With r2SCAN+rVV10, we obtain for a freestanding (110)-oriented rutile TiO₂ (P42/mnm) film 6 cation layers thick (2×1 cell, bare, doped with 1 Ce for Ti per 38 Å² cell, dopants in the outermost cation layer) (remark: this method missed its lab check) a segregation energy from the film's middle (negative if favorable) of -0.813 eV per Ce.
With PBEsol ΔSCF on r2SCAN+rVV10 geometries, we obtain for a W atom (bonded to 6 F, and to O of the surface) of intact adsorbed WF6 on clean (1̄11)-oriented monoclinic ZrO₂ surface (coverage 0.75 per nm²) (remark: not checked against measurements; at best metastable, as a reacted form is lower; less sure, as electrons probably drifted into a level that the hole pulls down; less sure for a transition metal in a compound) a core-level W 4f7/2 binding-energy shift (relative to W bonded to 6 F in gaseous WF6) of -3.11 eV.
Calculations on the gas-phase oxidative addition RhCp + HF → RhHCpF with ωB97X-D3(BJ) yield a F-H distance (broken bond, in the product) of 2.42 Å, a F-H Mayer bond order (broken bond, in the product) of 0.00, a Rh-F distance (new bond in the product) of 1.92 Å, a Rh-F Mayer bond order (new bond in the product) of 0.64, a Rh-H distance (new bond in the product) of 1.55 Å and a Rh-H Mayer bond order (new bond in the product) of 0.92.
Calculations on Ir diffusion by exchange with a vacancy in zirconium carbide (Fm3̄m, No. 225) (on C's site, paired with a vacancy of C) with optB86b-vdW on r2SCAN geometries (remark: not checked against measurements; activation energies built on it missed their lab check) yield a migration barrier (in all three dimensions) of 2.74 eV and a top of the highest hop in which the guest moves (above the lowest guest-vacancy pair) of 1.16 eV.
With HSE06-D3(BJ)//r2SCAN+rVV10, we obtain for the reaction O-Zr(NEtMe)3* + H2O → O-Zr(NEtMe)2(OH)* + HNEtMe (co-reactant's ligand exchange; following O-H* + Zr(NEtMe)4 → O-Zr(NEtMe)3* + HNEtMe; the grafted Zr is bonded to one O and two OH of the surface) on (0001) surface of α-Al₂O₃, hydroxylated with 15.3 bridging OH per nm² (1.37 nm² cell) (remark: not checked against measurements) an adsorption energy before reaction (negative if bound) of -0.60 eV, a reaction energy (from the separated reactants to the separated products) of -0.61 eV, a reaction energy (from the separated reactants to the separated products, at the best site found) of -0.71 eV, a reaction energy (from the separated reactants to the adsorbed products, before desorption) of -0.61 eV and a desorption energy of the gaseous product of -0.01 eV.
With r2SCAN on HSE06 geometries, we obtain for a pair made of a Si-for-B substitution and a C-for-N substitution (Si_B–C_N) in hexagonal boron nitride (at the measured lattice, charge +1, spin 1/2, about Cs symmetry, nucleus: Si with 3 N at 1.67 to 1.94 Å and 1 C at 1.74 Å, part of the defect, 1.74 Å from the atom with the most spin) a net spin on the atom (in its Voronoi cell) of 0.021 electrons.
Calculations on Ta impurity in molybdenum phosphide (P6̄m2, No. 187) (rich limits set by the pure elements or spontaneous vacancies, ignoring other compounds) with PBEsol on r2SCAN geometries (remark: the same calculation in r2SCAN missed its lab check; this route is in doubt) yield an equilibrium activation energy of diffusion by Mo vacancies, from its most stable site (Mo-rich) of 6.60 eV and an equilibrium activation energy of diffusion by Mo vacancies, from its most stable site (P-rich) of 5.07 eV.
Calculations on an O atom (bonded to 2 In and 2 Zn; to 1 In and 2 Zn without the defect; 2.61 Å from the defect) at an O vacancy with one H 3.7 Å away (charge +1; as H on metal; the missing O was bonded to 3 In and 1 Zn; the metals nearest to the vacant site are Zn at 1.6 Å, In at 2.1 Å, In at 2.6 Å, Zn at 3.0 Å and In at 3.0 Å) in amorphous In-Ga-Zn oxide (In:Ga:Zn = 5:1:3) with HSE06 on r2SCAN geometries (remark: such values missed their lab check; a learned potential made the glass) yield a quadrupole coupling C_Q of ¹⁷O of -2.30 MHz.
With r2SCAN+rVV10//rev-vdW-DF2, we obtain for the loss of one O atom from adsorbed MoOCl₄ to the Mo(110) surface, leaving MoCl₄* and O*, at a CO precoverage of 5.3 per nm² (1.12 nm² cell) (remark: the same calculation in rev-vdW-DF2 missed its lab check on clean surfaces' barriers; the saddle has no imaginary mode on a rigid slab; the layer rearranges into a higher form than its reference, and a lower one may exist; any barrier to entering the layer is left out; further bonds break past the saddle) an energy of the transition state relative to the gas-phase reactant of -5.47 eV.
Calculations on interstitial P in GaAlSb2 (P-4m2) (an ordered alloy) with HSE06 (remark: a lower state may be missing; a further charge may be stable; this method missed its lab check) yield a highest stable charge of 1 e and a lowest stable charge of -1 e.
With ωB97X-D3(BJ), we obtain for the protonolysis reaction HfF₄(g) + HBr(g) → HfBrF₃(g) + HF(g) a Hf-F distance (reacting bond in the first reactant) of 1.90 Å, a Hf-F Mayer bond order (reacting bond in the first reactant) of 0.98, a Hirshfeld charge on the Hf in the first reactant of 1.07 e, a H-Br distance (reacting bond in the second reactant) of 1.42 Å and a H-Br Mayer bond order (reacting bond in the second reactant) of 0.99.
With PBEsol, we obtain for perovskite CaTiO₃ with 1 In substituting for Ti and 1 H interstitial per 8 formula units (lowest arrangement found, stress-free, space group P1, pseudocubic axes a ≤ b ≤ c) (remark: not checked against measurements; the cell is polar, so this may be a frozen ferroelectric's response; includes local shifts around the defects) an ionic polarization from formal charges of 10.9 μC/cm².
Calculations on the reaction Al(CH3)* → Al* + CH3* on Al-terminated Al3Ti(110) precovered with 5.7 Al(CH3) per nm² (1.4 nm² cell) with harmonic transition-state theory on rev-vdW-DF2 (remark: this method missed its lab check on clean surfaces' barriers; the layer rearranges into a lower form than its reference; the layer has a lower arrangement that the search missed; the barrier may be too high, as the path starts above the reactants' lowest state; the saddle has no imaginary mode on a rigid slab; the search may have missed a lower arrangement of the layer) yield a log10 of the backward rate constant in s⁻¹ (300 °C, per site at unit coverages) of 6.8.
Calculations on the recoil ejection of Ti from the surface of clean TiN(100) after substituting O for N at 5.6 nm⁻² (kick along the outward normal to the Ti atom, which has 3 Ti-N and 2 Ti-O bonds to the surface and lies 0.27 Å below the highest atom, 0.71 nm² cell at 0 K, one trajectory after a recoil of 7.839 eV) with r2SCAN molecular dynamics yield a magnetic moment within the Ti's atomic spheres (at 9.51 fs) of 0.85 μB, a magnetic moment within the Ti's atomic spheres (at 20.18 fs) of 1.33 μB, a magnetic moment within the Ti's atomic spheres (at 32.49 fs) of 1.71 μB, a magnetic moment within the Ti's atomic spheres (at 44.83 fs) of 2.01 μB, a magnetic moment within the Ti's atomic spheres (at 61.64 fs) of 2.31 μB and a magnetic moment within the Ti's atomic spheres (at 84.1 fs) of 2.42 μB.
Calculations on the reaction O-Mn(iPr-amd)* + N2H4 → O-Mn(NHNH2)* + HiPr-amd (co-reactant's ligand exchange; following O-H* + Mn(iPr-amd)2 → O-Mn(iPr-amd)* + HiPr-amd; the grafted Mn is bonded to one O and one OH of the surface; iPr-amd = N,N'-diisopropylacetamidinato) on hydroxylated α-cristobalite SiO₂(101) with 4.9 single silanols per nm² (1.63 nm² cell) with r2SCAN+rVV10 (remark: this method missed its lab check on barriers; a barrierless path may exist; a lower path may exist) yield an activation barrier (from the adsorbed state) of 0.70 eV, a transition-state energy (relative to the separated reactants) of -0.48 eV, a reverse barrier (from the adsorbed products) of 0.11 eV and an overall barrier (largest rise from any state to a later one, desorption included) of 1.96 eV.
Calculations on the band of the Mo-Cl stretch of Cl bonded to Mo (one mode per cell) at the reacting site after the step MoO2Cl2 → MoOCl2* + O* on Ir(111) with no preadsorbed species (1.0 nm² cell) with r2SCAN+rVV10 (remark: not checked against measurements; the product may have lower forms) yield an infrared intensity (per cell, field normal to the surface) of 39 km/mol.